Computed values

crystal	symmetry	functional	remark	result
orthorhombic Mg2RuZn	Imm2	r²SCAN	-	elastic constant (C11) 136 GPa; elastic constant (C12) 89.8 GPa; elastic constant (C13) 84.6 GPa; elastic constant (C22) 134 GPa; elastic constant (C23) 34.4 GPa; elastic constant (C33) 141 GPa
HgMn(SCN)4	I-4	r²SCAN	-	elastic constant (C11) 27.7 GPa; elastic constant (C12) 7.2 GPa; elastic constant (C13) 6.7 GPa; elastic constant (C33) 6.2 GPa; elastic constant (C44) 4.9 GPa; elastic constant (C66) 2.8 GPa
triclinic C16H12BrNO	P-1	r²SCAN+rVV10	-	elastic constant (C45) 3.0 GPa; elastic constant (C46) -0.4 GPa; elastic constant (C56) 0.9 GPa
tetragonal Co2Pt3Zn	P4/mmm	r²SCAN	-	mean interband ε2 from 800 to 2500 nm 34
BaPdGa6	P4/mmm	r²SCAN	metallic, and in good metals electrons carry most of the heat	bulk over shear modulus 2.02; longitudinal sound speed 4.09 km/s; transverse sound speed 2.23 km/s; mean sound speed 2.49 km/s; Debye temperature 272 K; minimum lattice thermal conductivity 0.64 W/(m K)
LiAmCl4	I41/a	r²SCAN	-	magnetic moment 1.0 μB/atom
tetragonal Tl4UO5	I4/m	r²SCAN	-	distance to the next valence band 0.51 eV
In2SiSeS2	C2/m	r²SCAN with spin–orbit coupling	-	valence spin splitting 0.00 meV; valence spin splitting coefficient α 0.00 eV Å; conduction spin splitting 0.00 meV; conduction spin splitting coefficient α 0.00 eV Å
orthorhombic NaIn(TeO3)2	Pbca	r²SCAN	-	quadrupole coupling size (In) 60.4 MHz; highest NQR line (In) 9.69 MHz
monoclinic C10H14N2O8P2Zn2	P21/c	r²SCAN+rVV10	-	distance to the next valence band 0.00 eV
monoclinic PdPt8Cu2	C2/m	r²SCAN	-	mean Bader basin volume (Pd) 13.5 Å³; mean Bader basin volume (Pt) 15.9 Å³; mean Bader basin volume (Cu) 10.1 Å³
monoclinic Au8ZnAl2	C2/m	HSE	-	computed band gap 0.0 eV
tetragonal silicon ditelluride (SiTe2)	I-42d	r²SCAN+rVV10	-	hole mass (in the ab plane) 0.69 m_e; hole mass (along c) 0.36 m_e
monoclinic La3B2N3	P2/m	r²SCAN	-	unscreened plasma energy of free electrons 3.46 eV; least unscreened plasma energy over polarisations 2.54 eV; lowest plasmon 12.64 eV; sunlight absorbed by an opaque piece 61 %; daylight through a 10 nm film 50 %; width of hyperbolic range 0.25 eV
orthorhombic NbMn2Rh3	Cmmm	r²SCAN	-	volume 15 Å³/atom
hexagonal URhSn	P-62m	r²SCAN	-	sizes of spin moments (with spin-orbit coupling, U) 2.10 μB